1. Ge2SbGaTe5 [P3m1], +1% biaxial strain in the (0001) plane, other dimensions held: rev-vdW-DF2 mean density of states in a window of roughly ±0.2 eV centred on EF 0.296 states/eV per atom, energy difference ΔE with respect to the unstrained lattice 1.497 meV atom⁻¹, mean in-plane stress σ∥ (positive = tensile) 0.955 GPa